First-principles data

Within r2SCAN+U, with HSE06's ε∞, Sc3MoO6 [R-3, rhombohedral] is found to have a static dielectric constant ε0 of 13.4.
Within r2SCAN, SrAuAl4 [Cmcm, orthorhombic] is found to have a root-mean-square Fermi speed ⟨v_F²⟩^(1/2) of 8.04 10⁵ m/s, a plasma frequency ωp along a of 5.55 eV, a plasma frequency for light polarized along b of 3.43 eV and a plasma energy along the c direction of 5.06 eV.
Within r2SCAN, Sn5O9 [P2/m] is found to have a modulus of rigidity (G) of 68 GPa and a Young modulus of 173 GPa.
Within r2SCAN+rVV10, BaMgTe2 [I-42d, tetragonal] is found to have a net spin moment of 0.00 μ_B/atom.
Within G0W0 from r2SCAN, NiGa [P6/mmm, hexagonal] is found to have a τe at 2 eV (G₀W₀) of 8.9 fs, an electron IMFP at 2 eV (G0W0) of 7.1 nm, an electron IMFP at 5 eV (G0W0) of 2.2 nm, a G0W0 quasiparticle lifetime of holes 2 eV below the Fermi level of 5.0 fs and a hole IMFP at 2 eV (G0W0) of 0.9 nm.
As measured, KTaO3 (Pm-3m) has an electronic permittivity of 4.592. KTaO3 [Pm-3m] was studied in r2SCAN, where its high-frequency dielectric constant equals 4.91, its lowest Γ-point optical vibrational wavenumber equals 28 cm⁻¹ and its max. Gamma-point phonon frequency (incl. LO/TO splitting) equals 799 cm⁻¹.
BaMo3S6 [Amm2, orthorhombic] was studied in r2SCAN, where its calculated minimum direct band gap equals 0.48 eV.
Within AMSET without the carriers' screening of phonons (r2SCAN's bands fitted to HSE06's, with spin-orbit coupling), Te8S [C2, monoclinic] (temperature: 900, bands: hse06, carriers: electrons, doping: 19) is found to have a relative contribution of polar optical phonons to electron scattering in the pure crystal at 900 K of 72 %, an inverse electron lifetime due to polar phonons in the impurity-free crystal at 900 K of 84.2 per ps and an n-type Seebeck coefficient S (10¹⁹ cm⁻³, 900 K, AMSET) of -464 uV/K.
MgZr3CN3 [Pm-3m] was studied in r2SCAN, where its E_f equals -1.59 eV per atom.
Within r2SCAN, the (310) Th4CN3 surface [Pm-3m, cubic] is found to have a surface energy γ of 1.45 J m-2.
Within r2SCAN, for the best-conducting or the mean polarisation, Al10Si2P7 [I-4m2, tetragonal] (remark: above a zero of ε1 at 0.83 eV that is too damped to count) is found to have an Epl of the lowest plasmon mode (best-conducting or average polarization) of 16.93 eV.
CuMg2AlS4 [Pmn21] was studied in DD-RSH-CAM with spin-orbit coupling, where its calculated energy gap equals 4.70 eV.
Within r2SCAN+U, Cu3AsO3 [I-43d, cubic] is found to have an E_f of -0.77 eV per atom.
Sc4N3 [C2/m] was studied in r2SCAN, where its volume equals 13.3 Å³ per atom.
Ni2FeS2 [C2] was studied in r2SCAN, where its E_f equals -0.36 eV per atom.
Within r2SCAN, V2FeB2 [P4/mbm, tetragonal] is found to have a volumetric mass density of 6.35 g/cm^3, an energy above the lowest-energy combination of other phases of 51 meV/atom, a cohesive energy of the solid of 5.96 eV per atom and a DOS at the Fermi level of 0.40 per eV per atom.
the (100) copper tantalum telluride surface [P-43m, cubic] was studied in r2SCAN+rVV10, where its valence band maximum below the vacuum level equals 4.54 eV.
Within strained cells' levels (r2SCAN, without spin-orbit coupling), indium(III) selenide [C2, monoclinic] (temperature: 600, bands: hse06, carriers: electrons, doping: 19) is found to have a deformation potential constant E1 for electrons of 2.6 eV.
Within r2SCAN+rVV10, the (331) Ba2Sn surface [Fm-3m, cubic] is found to have a surface energy γ of 0.50 J m-2.
Within r2SCAN with the gap of HSE06, with independent particles, Na16Tl4GeTe12 [I23] is found to have a k_film(248 nm) of 1.60 and a real part of the film's complex refractive index at 248 nm of 2.55.
Within r2SCAN, LuCuTe2 [P3m1, trigonal] is found to have a volume of 27.3 Å³ per atom.
Within HSE06+D3, AgAuGa2Te4 [I-4, tetragonal] is found to have an E_f of -0.27 eV per atom.
NiZnGe [F-43m, cubic] (spin-orbit: if heavy) was studied in anisotropic Eliashberg theory in r2SCAN, where its anisotropic Eliashberg Tc (r2SCAN, with any spin-orbit correction) equals 0.6 K.
Within r2SCAN, GaRuO4 [P21/c] (remark: without scattering by spins) is found to have a κph,a (300 K, r2SCAN BTE) of 17.03 W/(m K), a lattice thermal conductivity along the b axis at 300 K (BTE, r2SCAN) of 14.96 W/(m K), a c-axis κ_lat at 300 K from first-principles Boltzmann transport (r²SCAN) of 17.26 W/(m K), a κL (avg., isotopically pure, 300 K, r2SCAN-BTE) of 17.24 W/(m K) and a κL along the highest-κ direction at 300 K (r2SCAN, BTE) of 20.36 W/(m K).
the (121) PdPtS2 surface [P42/m, tetragonal] was studied in r2SCAN, where its surface energy γ equals 0.94 J m-2.
Ni3In2Se [P-6m2] was studied in r2SCAN+rVV10, where its bulk modulus B equals 119 GPa.
Experiment gives AgAlO2 (β, cristobalite type) a band gap of 2.95 eV. 2H-silver aluminate was studied in TASK, where its calculated energy gap equals 2.42 eV.
Within r2SCAN, Li3YAs2 [P-3m1, trigonal] is found to have a volume of 17.5 Å³ per atom.
Within r2SCAN, the (111) TiRuO4 surface [P21/c, monoclinic] is found to have a surface energy γ of 0.90 J m-2.
In the lab, HfTiO4 (orthorhombic, Pbcn) shows an optical gap of 3.42 eV (film, annealed, indirect allowed transition, XPS Hf:Ti 0.38:0.62, optical absorption). Within HSE06, HfTiO4 [P2/c] is found to have a calculated minimum direct band gap of 4.98 eV and a calculated Eg^SOC of 4.93 eV.
Within r2SCAN, TaW3 [Fm-3m, cubic] is found to have a root-mean-square Fermi speed ⟨v_F²⟩^(1/2) of 8.87 10⁵ m/s.
YTe2 [Immm, orthorhombic] was studied in r2SCAN+rVV10, where its volume equals 30.4 Å³ per atom.